Simulation summary

At the DFT (PBE) level, LiNbO₃ (C2/m) (biaxially strained by -2.25% in the (010) plane) shows a d_max from O to its first coordination shell of 2.080 Å and an out-of-plane strain normal to (010) of 0.872 %.

At the r2SCAN meta-GGA level, α-FeSi₂ (remark: doubtful: it includes the strain energy of another functional's geometry) shows an enthalpy of formation of -0.2 eV per atom. In the lab, it shows a formation enthalpy of -77.8 kJ/mol (tetragonal).